Calculations on AgSnP14 (Pnma) with r²SCAN yield a silver electric field gradient (V_zz) of -5.38 ×10²¹ V/m², an EFG asymmetry (Ag) of 0.77, a tin electric field gradient (V_zz) of -16.3 ×10²¹ V/m² and an EFG asymmetry (Sn) of 0.46. Calculations on Ni2ScLaGe2 (No. 164) with r²SCAN yield a germanium electric field gradient (V_zz) of 7.55 ×10²¹ V/m², an EFG asymmetry (Ge) of 0.00, a size of the Ge NMR quadrupolar coupling C_Q of 35.8 MHz and a highest zero-field quadrupole resonance frequency of the Ge nuclei of 5.97 MHz. With r²SCAN, we obtain for Re2CuKO8 (No. 147) a potassium electric field gradient (V_zz) of -2.13 ×10²¹ V/m², an EFG asymmetry (K) of 0.00, a size of the K NMR quadrupolar coupling C_Q of 3.10 MHz, a highest zero-field quadrupole resonance frequency of the K nuclei of 1.55 MHz, a copper electric field gradient (V_zz) of -0.44 ×10²¹ V/m² and an EFG asymmetry (Cu) of 0.00. With r²SCAN, we obtain for Sn2ZnAuSr (No. 119) a strontium electric field gradient (V_zz) of 0.67 ×10²¹ V/m², an EFG asymmetry (Sr) of 0.00, a size of the Sr NMR quadrupolar coupling C_Q of 4.98 MHz, a highest zero-field quadrupole resonance frequency of the Sr nuclei of 0.830 MHz, a zinc electric field gradient (V_zz) of -3.27 ×10²¹ V/m² and an EFG asymmetry (Zn) of 0.00. With r2SCAN+rVV10, we obtain for PuCdTlTe3 (No. 63) a thallium electric field gradient (V_zz) of -4.42 ×10²¹ V/m², an EFG asymmetry (Tl) of 0.02, a cadmium electric field gradient (V_zz) of -4.75 ×10²¹ V/m² and an EFG asymmetry (Cd) of 0.45. Calculations on Bi2RhSc (No. 129) with r²SCAN yield a scandium electric field gradient (V_zz) of -0.11 ×10²¹ V/m², an EFG asymmetry (Sc) of 0.51, a size of the Sc NMR quadrupolar coupling C_Q of 0.593 MHz and a highest zero-field quadrupole resonance frequency of the Sc nuclei of 0.124 MHz. Calculations on VCa2F8 (No. 12) with r2SCAN+U yield a calcium electric field gradient (V_zz) of 1.83 ×10²¹ V/m², an EFG asymmetry (Ca) of 0.21, a size of the Ca NMR quadrupolar coupling C_Q of 1.81 MHz, a highest zero-field quadrupole resonance frequency of the Ca nuclei of 0.385 MHz, a vanadium electric field gradient (V_zz) of 4.66 ×10²¹ V/m² and an EFG asymmetry (V) of 0.23. Calculations on Ag5ZnAl6 (Cmmm) with r²SCAN yield a zinc electric field gradient (V_zz) of -0.73 ×10²¹ V/m², an EFG asymmetry (Zn) of 0.15, a size of the Zn NMR quadrupolar coupling C_Q of 2.16 MHz and a highest zero-field quadrupole resonance frequency of the Zn nuclei of 0.644 MHz. Calculations on lanthanum monogermanide (No. 63) with r²SCAN yield a germanium electric field gradient (V_zz) of -11.1 ×10²¹ V/m², an EFG asymmetry (Ge) of 0.45, a size of the Ge NMR quadrupolar coupling C_Q of 52.6 MHz and a highest zero-field quadrupole resonance frequency of the Ge nuclei of 8.63 MHz. Calculations on MgSrAsH (No. 129) with r²SCAN yield a strontium electric field gradient (V_zz) of 3.35 ×10²¹ V/m², an EFG asymmetry (Sr) of 0.00, a size of the Sr NMR quadrupolar coupling C_Q of 24.7 MHz, a highest zero-field quadrupole resonance frequency of the Sr nuclei of 4.12 MHz, a magnesium electric field gradient (V_zz) of 0.21 ×10²¹ V/m² and an EFG asymmetry (Mg) of 0.00. Calculations on chromium diselenide (No. 194) with r2SCAN+rVV10 yield a chromium electric field gradient (V_zz) of -4.32 ×10²¹ V/m², an EFG asymmetry (Cr) of 0.71, a size of the Cr NMR quadrupolar coupling C_Q of 15.7 MHz, a highest zero-field quadrupole resonance frequency of the Cr nuclei of 8.47 MHz, a selenium electric field gradient (V_zz) of -12.3 ×10²¹ V/m² and an EFG asymmetry (Se) of 0.15. With r2SCAN+rVV10, we obtain for CdHgKCl5 (No. 15) a potassium electric field gradient (V_zz) of 1.67 ×10²¹ V/m², an EFG asymmetry (K) of 0.64, a size of the K NMR quadrupolar coupling C_Q of 2.43 MHz, a highest zero-field quadrupole resonance frequency of the K nuclei of 1.30 MHz, a cadmium electric field gradient (V_zz) of -6.46 ×10²¹ V/m² and an EFG asymmetry (Cd) of 0.37.